Simulation summary

DFT (r2SCAN) predicts that Hf6Rh5Ir (Immm, orthorhombic) has an absorptive part of the interband relative permittivity at 0.5 eV of 95, an absorptive part of the interband relative permittivity at 0.75 eV of 37, an absorptive part of the interband relative permittivity at 1 eV of 19, an absorptive part of the interband relative permittivity at 1.25 eV of 15, an absorptive part of the interband relative permittivity at 1.5 eV of 13 and an absorptive part of the interband relative permittivity at 2 eV of 6.9.